Compound & Space group & Case & Method & Remark & Result \\
\hline
otherwise clean GaN(10-10), with one In atom in the nearest like top site that isn't bonded to the site & - & reaction H* + H* → H2(g) (recombinative desorption) at two bonded surface atoms (Ga-H and N-H), in-plane supercell area 1.32 nm² & RPBE//r²SCAN+rVV10 & not checked against measurements & energy of reaction to the separated products 1.55 eV; reaction energy ΔE before by-product desorption, products adsorbed 1.61 eV; product desorption energy -0.05 eV \\
CuAl (1 1 0) & #12 & outer planes as cut: Al/Cu/Al/Al at depths of 0.0/0.4/0.8/1.3 Å, axes: 12.1 × 4.1 × 6.9 Å & optB88-vdW//rev-vdW-DF2 & not checked against measurements; the surface reconstructs far from this termination & vacuum work function 4.54 eV \\